Q: What does r2SCAN meta-GGA give for the P_Se defect (site 2 of 2) in Pt3Se4 (R-3m, No. 166) (1-in-16 replacement)?
A: The D(E) averaged from about 0.4 eV below to about 0.4 eV above EF is 0.294 states/eV per atom.